## bare W(110) slab, (cyclopentadienyl)tris(dimethylamido)hafnium adsorbed on a full inhibitor layer of butanoic acid (bound by nPrCOOH → C4H7O* + O* + ½ H2; 4.0 per nm²), less one molecule per cell,, 1.48 nm² cell
transition-state theory on optB88-vdW//r2SCAN+rVV10 results
remark: not checked against measurements; with estimated vibrations
molecular desorption activation energy from the local Arrhenius slope at 250 °C: 1.65 eV
lg(k_des/s⁻¹), molecular desorption, T = 150 °C: 4.3
lg(k_des/s⁻¹), molecular desorption, T = 250 °C: 8.1
lg(k_des/s⁻¹), molecular desorption, T = 350 °C: 10.6

## SOCl2 adsorbed on Si(100)-(2×1), with one Cl on each dimer atom, coverage 0.85 per nm², intact
rev-vdW-DF2//r2SCAN+rVV10 results
remark: not checked against measurements; at best metastable, as a reacted form is lower in r2SCAN+rVV10
adsorption energy (negative if bound): -0.26 eV

## dissociation of adsorbed cyclo[C(CH2CH3)(SiCl)CHCHCHCH] into adsorbed EtCp and SiCl on the Si-terminated (111) surface of CoSi2
r2SCAN+rVV10//rev-vdW-DF2 results
remark: not checked against measurements
reaction energy for separately adsorbed reactants and products: -0.51 eV

## organosilicate glass (SiCOH) with two methyl groups to three Si (modelled as Si27C18O45H54), one HF molecule, at one cell's lowest site, centred 1.47 Å from the nearest atom of the undisturbed glass, closest contact H to O 1.62 Å, at rest
r2SCAN+rVV10 results
remark: the glass is a bond-switching model
net Bader charge on the molecule: -0.05 e
bond length r of the molecule: 0.961 angstrom
Δr_max of the host atoms: 1.65 angstrom
strain energy of the glass network: 0.09 eV